Calculations on dissociation of adsorbed HCHO into CH2* and O* on Al-terminated NiAl(100) with rev-vdW-DF2 yield a C–O distance in the transition state, breaking bond of 2.17 angstrom, an imaginary frequency of the transition state (magnitude, rigid slab) of 319 cm⁻¹, a net Bader charge of the adsorbate at the transition state of -2.10 e and a ΔZPE‡ (forward) of -0.09 eV. With HISS, we obtain for Ga-on-Al substitutional defect near the amorphous Al2O3/amorphous InGaZnO4 heterointerface (0.4 Å into the amorphous Al2O3 from interface 2, at a site bonded to 4 O, Fermi level at the VBM of amorphous InGaZnO4, against α-Ga and fcc Al) (remark: one site in one model; a hybrid's energy for a metal is a doubtful reference; not checked against measurements) a formation energy (q = 0) of 3.17 eV. With DFT-PBEsol, we obtain for the band of the symmetric Al-C stretch of CH3 bonded to Al (mixed with the rock of CH3 bonded to Al; the higher in wavenumber of 2 such; one mode per cell) at the reacting site after the step O-SiMe3* + Al2Me6 → O-Al2Me5* + SiMe4 (earlier: SiMe3(NMe2) binds at O-H and loses NMe2 as HNMe2) on hydroxylated (101) face of α-cristobalite SiO2 with 4.9 OH nm⁻² present as single silanols (1.6 nm² cell) (remark: the product may have lower forms) an average length of the stretching bonds of 1.971 angstrom. Calculations on perovskite CaTiO3 with 1 K for Ca and 1 Nb for Ti in 8 formula units (one quasi-random cell, stress-free, space group P1, pseudocubic axes a ≤ b ≤ c) with r²SCAN+rVV10 (remark: not checked against measurements; the perovskite cell's tilts and polarity may come from its cation order) yield a ⟨B–X–B⟩ angle (B = octahedral cation, X = bridging anion) of 156.3 ° and a maximum absolute deviation of the lattice angles α, β, γ from 90° of 0.7 °. Calculations on the O-Sc pair (ON–ScAl) in wurtzite AlN (in its lowest form at each charge) with DFT-HSE06 (remark: not checked against measurements) yield a lowest principal value of the elastic dipole tensor for q = -1, E_F = E_VBM (positive = expansive) of 9.6 eV, a middle principal elastic dipole moment at charge -1, Fermi level at VBM (sign convention: positive expands the crystal) of 19.1 eV and a largest elastic dipole eigenvalue at charge -1, Fermi energy at the valence-band maximum (positive if the lattice expands) of 21.1 eV. Calculations on t-phase Hf0.5Zr0.5O2 (P42/nmc) with 18.8% Tb (cation-site basis) and 4.69% compensating O vacancies (O-site basis) (stress-free, one quasi-random Hf13Zr13Tb6O61 cell) with DFT-HSE06 (remark: not checked against measurements; the tetragonal cell is distorted, and is tetragonal only on average; nearer to cubic than to tetragonal) yield an average ion-clamped dielectric constant ε_∞ of 4.43. Calculations on GaN (P63mc) with Sn on 2.78% of the N sites (1.2×10²¹ cm⁻³) (periodic array of neutral dopants, at the undoped r2SCAN lattice, no spin-orbit coupling) with TASK on r²SCAN geometries (remark: not checked against measurements) yield a theoretical mean energy of the third-lowest minority-spin impurity band in the gap (above the valence band edge) of 2.14 eV, a theoretical bottom of the third-lowest minority-spin impurity band in the gap (above the valence band edge) of 2.00 eV, a theoretical top of the third-lowest minority-spin impurity band in the gap (above the valence band edge) of 2.35 eV, a filling of the third-lowest minority-spin impurity band in the gap of 14 %, a share on Sn of the third-lowest minority-spin impurity band in the gap of 35 % and a share on Sn's neighbors of the third-lowest minority-spin impurity band in the gap of 24 %. With DFT-HSE06, we obtain for In interstitial near the amorphous HfO2/amorphous In3GaZn2O8 interface (5.3 Å into the amorphous HfO2 from interface 1, bonded to 6 O at charge +3, bonded to 1 Hf + 4 O at charge +1) (remark: one site in one model; a metastable level; includes a wider rearrangement of the stack; the defect moves or rebonds away from this site; not converged with the cell's size; this method missed its lab check) a defect level (+2/+1) above E_V of a-In3GaZn2O8 of 2.11 eV, a (+2/+1) charge transition level below the CBM of amorphous In3GaZn2O8 of 0.15 eV, a defect level (+2/+1) above E_V of a-HfO2 of 2.58 eV and a (+2/+1) charge transition level below the CBM of amorphous HfO2 of 2.98 eV. Calculations on the reaction W-O + H2S → W-SH + H-O of one molecule with one W-O bond in a-WO3 (at one 2.02 Å bond picked as typical, with the attacked W bonded to 5 O, and the leaving O to 2 W at an angle of 170° to the bond) with r²SCAN+rVV10 (remark: a learned potential made the glass; its cells are open ones, with large voids; rough, as the saddle's unstable mode wasn't resolved; the attacked bond doesn't fully break) yield a ZPE of the transition state minus that of the free gas and the empty glass of 0.05 eV. With collision-limit rate theory on ωB97M-V//ωB97X-D3(BJ), we obtain for the gas-phase ligand exchange Ti(N(CH3)2)2Cl2 + AlH3 → TiH(N(CH3)2)2Cl + AlH2Cl (remark: not checked against measurements; no saddle was found, and the real rate may be far lower; one step's saddle wasn't found in DFT; the pair may be trapped as a complex) a base-10 logarithm of an upper limit to the limiting high-pressure rate constant k_∞ in cm³ molecule⁻¹ s⁻¹ at 100 °C of -11.9, a base-10 logarithm of an upper limit to the limiting high-pressure rate constant k_∞ in cm³ molecule⁻¹ s⁻¹ at 200 °C of -11.1, a base-10 logarithm of an upper limit to the limiting high-pressure rate constant k_∞ in cm³ molecule⁻¹ s⁻¹ at 300 °C of -10.6 and a base-10 logarithm of an upper limit to the limiting high-pressure rate constant k_∞ in cm³ molecule⁻¹ s⁻¹ at 400 °C of -10.3. With ωB97M-V//ωB97X-D3(BJ), we obtain for the gas-phase oxidative addition MoCp2 + SiH4 → MoH(SiH3)Cp2 (remark: this method missed its lab check on transition metals' reaction enthalpies) a Δ_rG(400 °C, 1 bar) of -21.7 kJ mol⁻¹. Calculations on an O atom (bonded to 3 Ga and 1 Zn at 1.91 to 2.17 Å) in amorphous In-Ga-Zn oxide (In:Ga:Zn = 1:4:1) (defect-free, quenched sample 7) with r²SCAN with semicore states (remark: such values missed their lab check; a learned potential made the glass) yield a ¹⁷O quadrupolar coupling constant C_Q of -1.50 MHz. With r²SCAN on HSE06 geometries, we obtain for the Be-Cl pair (BeGa–ClO) in β-Ga2O3 (space group C2/m) (charge +1, spin 1/2, on the Ga site with 4 O at a mean 1.84 Å and the O site with 3 Ga at a mean 1.91 Å, about C1 symmetry, nucleus: O with 1 Be at 1.68 Å and 2 Ga at 1.94 to 2.10 Å, with the most spin) (remark: in a test radical the isotropic part was over 25% off the all-electron value) an isotropic hyperfine interaction with the oxygen-17 nucleus of -94.9 MHz and a ¹⁷O dipolar hyperfine coupling T (A∥ = a_iso + 2T) of -91.0 MHz. With r²SCAN with half a core hole, we obtain for an O atom (neighbours Ga at 1.86 Å (which has 4 O), Ga at 1.86 Å (5 O), Zn at 2.21 Å (4 O), Zn at 2.27 Å (5 O); 2.61 Å from the defect) at an O vacancy (charge +2; the missing O was bonded to 2 Ga and 1 Zn; nearest metals Zn at 1.5 Å, Ga at 2.1 Å, Ga at 2.9 Å, Zn at 3.1 Å and Ga at 3.3 Å) in amorphous Ga-Zn oxide (Ga:Zn = 1:1) (1 eV broadening, energy scale calibrated to ZnO's measured peak) (remark: such values missed their lab check; a learned potential made the glass; includes a lasting rearrangement of the glass) an E_onset (O K-edge, σ = 0.25 Mb) of 532.32 eV, a center of mass of the O K-edge XAS spectrum between 528 and 548 eV of 538.98 eV, a position of the 1st of 3 absorption peaks at the O K edge of 535.4 eV, an O K-edge photoabsorption peak location (no. 2 of 3) of 540.6 eV and an energy of the 3rd of 3 peaks in the O K-edge XAS spectrum of 543.4 eV. Calculations on Sn-N bond breaking by aqueous H3PO4 etchant on surface-oxidized Sn nitride (surface cluster model SnF3-NHSn(OH)3) (3 further explicit waters, etchant at 1 mol/L, a path on which the metal first binds the new group) with PBE0-D3(BJ)/SMD//B3LYP-D4 (remark: this method missed its lab check; the change with temperature is unreliable; the metal has fewer neighbors than in many solids, so may react far more easily than its film; the metal may hold too few waters; ωB97M-V's barriers on metals are below measured ones; forms with a further bridge, which can be much lower, were left out) yield a log10 of the Eyring rate constant per bond (s⁻¹) at 80 °C and 1 M etchant of -2.0 and a log10 of the Eyring rate constant per bond (s⁻¹) at 160 °C and 1 M etchant of 0.7. Calculations on lead-doped Si3Ge (P-4m2) containing 7.5×10²⁰ cm⁻³ of substitutional Pb_Ge (6.25% of that sublattice) (ordered alloy, periodic array of neutral dopants, at the undoped r2SCAN lattice, no spin-orbit coupling) with TASK on r²SCAN geometries (remark: the same calculation in HSE06 missed its lab check) yield a theoretical doping-induced band gap change between the host-like band edges of -0.114 eV. With PBEsol ΔSCF on r²SCAN+rVV10 geometries, we obtain for a C atom (in C2H8N, which has no bond to the surface; bonded to 3 H and N; one of 2 alike) of reacted HNMe2 (turned into C2H8N (with H from the slab, with no bond to the surface)) on cubic (zinc-blende) ZnS(110) with a 1:1 H2S:top-layer Zn ratio, one third of the H2S split to SH + H (coverage 0.82 per nm²) (remark: its lab check passed, but had no case like this; the surface is metastable, as it has a lower form; other products may be lower) a C 1s core-level binding energy (CLBE, from the surface's pre-adsorption vacuum level, aligned to one measured peak) of 291.48 eV. With a mean-field microkinetic model on rev-vdW-DF2 (worse than guessing on published processes), we obtain for thermal ALD of CuAl on Al/Cu-terminated η2-CuAl(001) (axes b < c < a) from [CuCl]3, then Al(C2H5)3 (doses: 10 Pa for 2 s then 100 Pa for 10 s, with 5 s purges) (remark: this model missed its lab check; growth may be false or begin too cold, as the functionals may put it too far downhill; growth from the precursor alone may be false; saturation is unsure, as dense layers rebuild the surface; unlimited, CVD-like growth from an endless supply of gas, off the film's composition; the amount may depend on the film's assumed reach; the co-reactant alone keeps depositing its own metal) a net Al GPC at 300 °C of 780 atoms/nm², a net Cu GPC at 300 °C of 77 atoms/nm², a net Al GPC at 400 °C of 26000 atoms/nm² and a net Cu GPC at 400 °C of 81 atoms/nm². With optB88-vdW//rev-vdW-DF2, we obtain for CHCHCHCHCHCH* → 2 CHCHCH* on Ir(100) (remark: not checked against measurements) a reaction energy with each species adsorbed separately of -0.34 eV. With r²SCAN+rVV10//rev-vdW-DF2, we obtain for the reaction Cu(P(CH3)3)(Cp)* → Cu(Cp)* + P(CH3)3* on Al-terminated θ-CuAl2(001) precovered with 3.3 (Cp) per nm² (1.83 nm² cell) (remark: the same calculation in rev-vdW-DF2 missed its lab check on clean surfaces' barriers; the barrier may be far too high, as the path may not begin at the reactant's lowest pose; the layer rearranges into a higher form than its reference, and a lower one may exist; the search may have missed a lower arrangement of the layer; it binds differently on the clean surface) an E_TS(covered) − E_TS(clean), both relative to the gas phase of 2.01 eV. Calculations on the reaction OH(surface) + 1/2 Cl2(g) → Cl(surface) + 1/2 O2(g) + 1/2 H2(g) on hydroxylated monoclinic ZrO2(001), with 7.5 bridging OH per nm², after replacing 3.7 OH per nm² by Cl (1.07 nm² cell) with rev-vdW-DF2//r²SCAN+rVV10 (remark: not checked against measurements) yield a mean ΔE_rxn from zero up to this coverage of 1.55 eV. With LAK on r²SCAN geometries, we obtain for an In atom (bonded to 6 O at 2.09 to 2.34 Å) in amorphous indium gallium zinc oxide with an atomic ratio of In:Ga:Zn = 3:1:1 (defect-free, quenched sample 6) (remark: such values missed their lab check, which had only other elements; a learned potential made the glass; the sign means little, as η is near 1) a nuclear quadrupole interaction constant C_Q(¹¹⁵In) of 166 MHz. Calculations on an In atom (neighbours O at 2.04, 2.08, 2.15, 2.17 and 2.19 Å; nearest metal Ga at 2.99 Å; 4.38 Å from the defect) at an O vacancy with one H 3.5 Å away (charge 0; as H on metal; the missing O was bonded to 2 In, 1 Ga and 1 Zn; the metals nearest to the vacant site are Zn at 1.9 Å, In at 1.9 Å, Zn at 2.7 Å, In at 2.7 Å and In at 3.5 Å) in amorphous In-Ga-Zn oxide (In:Ga:Zn = 4:1:1) with HSE06 on r²SCAN geometries (remark: a learned potential made the glass; it may ionize in a larger cell; this form is never the stable one in HSE06) yield a s-projected atomic spin population (PAW sphere) of 0.002 electrons, a p-electron spin moment of the atom within its PAW sphere of 0.001 electrons and a d contribution to the atomic spin moment inside the PAW sphere of 0.000 electrons. Calculations on Hf-site Nb (NbHf) in monoclinic HfO2 (charge 0, spin 1/2, about C1 symmetry, nucleus: O with 1 Nb at 2.16 Å and 3 Hf at 2.16 to 2.26 Å, 2.16 Å from the atom with the most spin) with r²SCAN on HSE06 geometries (remark: in a test radical the isotropic part was over 25% off the all-electron value) yield an isotropic hyperfine interaction with the oxygen-17 nucleus of -1.67 MHz and a ¹⁷O dipolar hyperfine coupling T (A∥ = a_iso + 2T) of -3.75 MHz. Calculations on a surface Rh atom (bonded to 9 Rh, and to C of the adsorbate; 0.1 Å above the adsorbate-free surface's top heavy atom; one of 2 alike) beside intact adsorbed HfCp(NMe2)3 on adsorbate-free Rh (111) facet (coverage 1.01 per nm²) with r²SCAN on r²SCAN+rVV10 geometries (remark: partly dissociated, with a bond stretched by over 18%) yield a ground-state Bader charge of Rh of 0.01 e, a Bader charge on Rh in the core-hole state, including the charge of the hole of -0.10 e and a CLS_max − CLS_min for Rh 3d5/2 over like atoms (initial state) of 0.20 eV. Calculations on OH adsorbed on CO-precovered Mo(110) with 10.7 CO per nm² (1.12 nm² cell) with rev-vdW-DF2 (remark: this method missed its lab check on clean surfaces) yield a ΔE_f [H2O(g)/H2(g) reference] of -0.91 eV and an adsorption energy penalty vs. the clean surface (positive = weaker binding) of 0.51 eV. Calculations on the gas-phase reaction InF3 + CH3CH2OH → In(CH3CH2O)F2 + HF with collision-limit rate theory on r²SCAN-D4//ωB97X-D3(BJ) (remark: the same calculation in ωB97M-V missed its lab check on rates; no saddle was found, and the real rate may be far lower; the pair may be trapped as a complex) yield a base-10 logarithm of an upper limit to the limiting high-pressure rate constant k_∞ in cm³ molecule⁻¹ s⁻¹ at 100 °C of -12.2, a base-10 logarithm of an upper limit to the limiting high-pressure rate constant k_∞ in cm³ molecule⁻¹ s⁻¹ at 200 °C of -11.7, a base-10 logarithm of an upper limit to the limiting high-pressure rate constant k_∞ in cm³ molecule⁻¹ s⁻¹ at 300 °C of -11.4 and a base-10 logarithm of an upper limit to the limiting high-pressure rate constant k_∞ in cm³ molecule⁻¹ s⁻¹ at 400 °C of -11.2. Calculations on N-on-O substitutional defect near the amorphous Al2O3/amorphous In3GaZn2O8 heterointerface (5.3 Å into the amorphous Al2O3 from interface 1, at a site bonded to 4 Al) with DFT-HSE06 (remark: one site in one model) yield a net spin moment, q = +1 of 0.00 Bohr magnetons, a shortest bond length of the N atom, to O, charge state +1 of 1.537 angstrom and an IAO charge of the N atom, charge state +1 of -0.64 e. With DFT-r2SCAN, we obtain for an O atom (bonded to 3 In; 3.67 Å from the defect) at an O vacancy with one H 2.5 Å away (charge -1; as H on metal; the missing O was bonded to 3 In; the metals nearest to the vacant site are In at 1.7 Å, In at 2.0 Å, In at 2.5 Å, In at 3.3 Å and In at 4.0 Å) in amorphous In2O3 (remark: such values missed their lab check; a learned potential made the glass; it may ionize in a larger cell; metals trap two of the electrons, and in HSE06 such forms are almost never as stable as charge +1) a ¹⁷O quadrupolar coupling constant C_Q of 3.63 MHz and a quadrupole asymmetry parameter η of 0.51. With ωB97M-V/SMD//B3LYP-D4 with no outer waters, we obtain for the complexation of aqueous [VO(OH)3] by C6H8O7 to form [VO(C6H6O7)(OH)(H2O)] with loss of H2O (ligand, in any protonation state: citrate) (remark: not checked against measurements, and ωB97M-V/SMD's mean absolute error on binding constants is 9.3 log units) a log K_eq at 25 °C of 0.1 and a standard free energy of reaction (ΔG°_r, 25 °C) of -0.8 kJ mol⁻¹. With PBEsol on r²SCAN+rVV10 geometries, we obtain for an MFM capacitor at V = 0 (film: Pca21 Hf0.5Zr0.5O2 (001), both electrodes: TaN (111) with Ta termination) (8 cation planes thick, ordered alloy, rock-salt TaN strained to fit the film, abrupt single-domain model, polarization counted from cubic fluorite, with 1/2 F added for each outermost cation at its top interface, polarized away from the top interface) (remark: not checked against measurements; an electrode reconstructed; an electrode reconstructed in the reference capacitor) a change in electron barrier height at the top interface relative to the stoichiometric interface of 0.29 eV. With r²SCAN on HSE06 geometries, we obtain for the La-H pair (La_Hf–H_i) in HfZrO4 (space group Pc) (polar orthorhombic phase, Hf and Zr in alternate (001) planes, charge -1, spin 1/2, about C1 symmetry, nucleus: O with 2 Zr at 2.11 to 2.30 Å and 2 Hf at 2.13 to 2.20 Å, 2.3 Å from the atom with the most spin) (remark: this charge is never the stable one) a ¹⁷O quadrupolar coupling constant C_Q of -1.13 MHz and a local spin population from Voronoi analysis of 0.031 electrons.